Calculated properties

At the r²SCAN+rVV10 level, a full inhibitor layer of methanethiol (bound by MeSH → CH3S* + ½ H2) on clean TiN(100) (1.78 nm² cell, 6.2 molecules per nm²) (remark: its electronic state is in doubt) shows a widest pinhole diameter upon removal of the most weakly adsorbed molecule of 1.4 Å, a fraction of the surface shadowed by the molecules' van der Waals spheres of 0.94, a widest opening diameter of 0.9 Å and a mean z_top of the molecules above the surface of 4.0 Å.